r²SCAN+rVV10 on r²SCAN geometries gives one impact of a neutral 50 eV Ar atom on uncovered (-111) face of HfO2 in the monoclinic phase (incident at 30° from the normal, on a line that passes 1.97 Å from O 1.0 Å below the top and 0.48 Å from Hf 1.5 Å below the top, slab at 0 K, at the moment of the greatest force on the projectile) (remark: not checked against measurements; one trajectory, not a mean) a potential energy (relative to the slab at rest and the projectile far away) of 34.91 eV.